Simulation summary

1T-HfSe2 in P-3m1, temperature: 300, carriers: electrons, doping: 19
functional: r²SCAN
AMSET-calculated n-type mobility at room temperature along the axis with the second-highest mobility: 40 cm²/Vs
POP share of the total electron scattering rate at room temperature (pure crystal): 97 %
polar optical phonon scattering rate of electrons in the pure crystal at room temperature: 110.0 per ps
electron mobility at n = 10¹⁹ cm⁻³ and 300 K (AMSET): 47 cm²/Vs
AMSET n-type conductivity at room temperature for n = 10¹⁹ cm⁻³: 75 S/cm
(S²σ)_max along the best-performing axis (n-type, T = 300 K, AMSET): 60.8 μW/(cm K²)

zirconium sulfide ZrS2 in P-3m1, temperature: 300, carriers: electrons, doping: 19
functional: r²SCAN
AMSET-calculated n-type mobility at room temperature along the axis with the second-highest mobility: 46 cm²/Vs
POP share of the total electron scattering rate at room temperature (pure crystal): 93 %
polar optical phonon scattering rate of electrons in the pure crystal at room temperature: 68.3 per ps
electron mobility at n = 10¹⁹ cm⁻³ and 300 K (AMSET): 42 cm²/Vs
AMSET n-type conductivity at room temperature for n = 10¹⁹ cm⁻³: 68 S/cm
(S²σ)_max along the best-performing axis (n-type, T = 300 K, AMSET): 39.3 μW/(cm K²)